PBEsol predicts that ZrTi2Rh [Cmcm, orthorhombic] has a bulk modulus of 123 GPa.